First-principles data

cassiterite (tin dioxide) | DD-r2SCANH with spin-orbit coupling | DD-r2SCANH minimum direct gap minus fundamental gap 0.00 eV
zinc-blende GaAs (F-43m) | DD-r2SCANH with spin-orbit coupling | DD-r2SCANH minimum direct gap minus fundamental gap 0.00 eV